Compound & Case & Theory & Remark & Result \\
\hline
C_i near the Al2O3/4H-SiC(0001) interface & Al2O3/4H-SiC(000-1) C-face interface 2, 0.6 Å into the amorphous Al2O3, neighbours 1 C, 1 O at q = +2 and 1 Al, 1 C, 1 O at q = -4 & HSE06 hybrid DFT & one site in one model; one charge is only metastable; includes a wider rearrangement of the stack; this method missed its lab check; includes rebonding & mass-weighted distortion ΔQ (+2/0) 21.4 amu^½ Å \\
thermal ALD of Ir on Ir(211) from Ir(MeCp)(cod), then H2O & doses: 10 Pa for 2 s then 100 Pa for 10 s, with 5 s purges, cod: 1,5-cyclooctadiene & a mean-field microkinetic model on optB88-vdW//rev-vdW-DF2 (worse than guessing on published processes) & this model missed its lab check; every site acts as a step edge in the model; the precursor already loosens a ligand as it lands; the model has no sink for the precursor's carbon, so any that stays limits growth; near this end, the cycles swing, perhaps falsely, and their mean is taken & minimum ALD-window substrate temperature (50–400 °C scanned) 350 °C \\
amorphous In-Ga-Zn-O (In:Ga:Zn = 1:1:2) & Zn atom (bonded to 4 O at 1.86 to 2.01 Å), pristine, quenched model 8 & HSE06 on r²SCAN geometries & such values missed their lab check; a learned potential made the glass & ⁶⁷Zn C_Q -18.4 MHz \\
H interstitial in 1:1:1 (In:Ga:Mg) amorphous In-Ga-Mg oxide & - & HISS & a learned potential made the glass; not checked against measurements & standard deviation across defect sites of the +1/-1 thermodynamic transition level (non-hydride configurations excluded at charge -1) 0.18 eV \\
near-interface O vacancy in SiO2/GaN(1-100) & site in the amorphous SiO2 film, 0.7 Å off interface 1, bonds to 1 gallium and 1 silicon & HSE06 hybrid DFT & one site in one model; this method missed its lab check; includes rebonding & optical (vertical) defect level for charge +1 → 0, referenced to the valence band edge of GaN 3.69 eV; Franck-Condon shift in the final state of the +1 → 0 charge transition 2.49 eV; optical (vertical) defect level for charge 0 → +1, referenced to the valence band edge of GaN 0.04 eV; Franck-Condon shift in the final state of the 0 → +1 charge transition 1.16 eV; mass-weighted distortion ΔQ (+1/0) 7.1 amu^½ Å \\
intermediate of the gas-phase protolysis IrCl(CO)3 + CH3CH(CH3)OH → Ir(CH3CH(CH3)O)(CO)3 + HCl & singlet, whose only reacting bonds are the old H-O and the new Ir-O, off the path & ωB97X-D3(BJ) & - & Ir–Cl distance (bond broken in the reaction) 3.58 Å; Ir-Cl MBO (bond broken on reaction) 0.03; H–O distance (bond broken in the reaction) 1.03 Å; H-O MBO (bond broken on reaction) 0.73; distance between the Ir and O atoms that become bonded in the reaction 2.08 Å; MBO of the Ir–O bond that forms in the reaction 0.43 \\
GaN & tin–calcium defect pair (Sn(Ga)–Ca(Ga)), ground-state structure at each charge state q & HSE06 hybrid DFT & not checked against measurements & CTL (+1/0) referenced to the valence band edge, cell volume changed hydrostatically by -1.5% 0.259 eV; CTL (+1/0) referenced to the valence band edge, cell volume changed hydrostatically by +1.5% 0.270 eV; ε(+1/0) − E_VBM at -2% biaxial (001) strain 0.200 eV; ε(+1/0) − E_VBM at +2% biaxial (001) strain 0.184 eV; Fermi level above EV at which the stable charge state changes between +1 and 0, for the lowest-energy defect orientation at -1% strain under uniaxial stress along [100] 0.220 eV; Fermi level above EV at which the stable charge state changes between +1 and 0, for the lowest-energy defect orientation at +1% strain under uniaxial stress along [100] 0.240 eV \\
polar o-ZrO2 co-doped with cation-site Sc (6.25%) and anion-site Cl (3.12%) & unstressed, one Zr30Sc2O62Cl2 SQS, uniform polarization inversion, polar → tetragonal → reversed polar & HSE06 on r²SCAN+rVV10 geometries & - & theoretical band-gap energy (at the transition state) 5.36 eV \\
β-Si3N4(0001) at a coverage of 6.0 F nm⁻² plus 6.0 NH nm⁻² & ligand transfer F* + SiCl2(CH3)2 → Cl* + SiFCl(CH3)2, which hands Cl to a top Si atom (originally bonded to 3 N and 1 F), surface unit cell of 1.50 nm² & transition-state theory on r²SCAN+rVV10 & this method missed its lab check on barriers & log10(rate/s⁻¹) per free site, from the gas at 1 Torr and 150 °C -22.2; log10(rate/s⁻¹) per free site, from the gas at 1 Torr and 250 °C -18.0; log10(rate/s⁻¹) per free site, from the gas at 1 Torr and 350 °C -15.1; log10 of the first-order rate constant in s⁻¹ for reaction of the adsorbed reactant at 150 °C -14.9; log10 of the first-order rate constant in s⁻¹ for reaction of the adsorbed reactant at 250 °C -9.9; log10 of the first-order rate constant in s⁻¹ for reaction of the adsorbed reactant at 350 °C -6.5 \\
a-HfO2 (6.7 OH/nm²) & band of the O-H stretch of hydrogen-bonded OH bonded to two Hf (the lower in wavenumber of 2 such; one mode per cell) at the reacting site after the step O-H* + MoO2Cl2 → O-MoO2Cl* + HCl, 1.2 nm² supercell & r²SCAN+rVV10 & such values missed their lab check in r2SCAN+rVV10; one small patch, and a learned potential made the glass; the product may have lower forms; rough for a hydrogen-bonded group & anharmonicity-corrected wavenumber (Morse model) 3364 cm^-1 \\
the gas-phase oxidative addition Rh(Me-amd)(CO)2 + PH3 → RhH(Me-amd)(PH2)(CO)2 & Me-amd: N,N'-dimethylacetamidinate & ωB97X-D3(BJ) & - & product P-H distance for the bond that was broken 2.74 Å; Mayer's bond order for the ruptured phosphorus-hydrogen bond in the reaction product 0.04; Rh–P internuclear separation for the product's new bond 2.36 Å; MBO of the newly formed Rh–P bond in the product 0.92; Rh–H internuclear separation for the product's new bond 1.56 Å; MBO of the newly formed Rh–H bond in the product 0.86 \\
hydroxylated wurtzite ZnO(0001), with 5.6 bridging OH per nm² & N atom (in C7H19N2Sn; bonded to 2 C and Sn, and to Zn of the surface; one of 2 alike) of the adsorbed product of the step O-H* + Sn(iPr)(NMe2)3 → O-Sn(iPr)(NMe2)2* + HNMe2, coverage 0.92 per nm² & r²SCAN on r²SCAN+rVV10 geometries & the slab has an unscreened polarization field; the product may have lower forms & N Bader charge (ground state) -1.24 e; Bader charge on N in the core-hole state, including the charge of the hole -1.19 e; Bader electrons gained by the adsorbate upon core-hole creation (overestimates the charge transfer) 0.25 \\